{"compound": "Pt2Si3", "space_group": "P6_3/mmc", "method": "r2SCAN", "spectral width of the hyperbolic regime [eV]": 0.00}
{"compound": "PdPtCuGa", "space_group": "Pmmm", "method": "r2SCAN", "spectral width of the hyperbolic regime [eV]": 0.00}
{"compound": "Ni31Si12", "space_group": "P321", "method": "r2SCAN", "spectral width of the hyperbolic regime [eV]": 0.00}
{"compound": "Pt3B", "space_group": "P222_1", "method": "r2SCAN", "spectral width of the hyperbolic regime [eV]": 0.00}
{"compound": "MgAuZn", "space_group": "Cmcm", "method": "r2SCAN", "spectral width of the hyperbolic regime [eV]": 0.00}
{"compound": "Ni3P", "space_group": "Pnma", "method": "r2SCAN", "spectral width of the hyperbolic regime [eV]": 0.00}